At the r²SCAN+rVV10 level, RbNaVTe₃ in Cmcm shows a mean Bader charge on rubidium atoms of 0.83 e, a mean Bader charge on sodium atoms of 0.83 e, a mean Bader charge on vanadium atoms of 1.21 e and a mean Bader charge on tellurium atoms of -0.96 e. According to r²SCAN+rVV10, Gd₂Ti₂O₅Te₂ in I4/mmm has a number of electrons in occupied 2p states per O atom of 4.9, a normalized first moment of the occupied O 2p projected density of states about E_F of -5.27 eV, a number of electrons in occupied 5s states per Te atom of 1.7, a normalized first moment of the occupied Te 5s projected density of states about E_F of -10.38 eV, a number of electrons in occupied 5p states per Te atom of 4.4 and a normalized first moment of the occupied Te 5p projected density of states about E_F of -1.80 eV.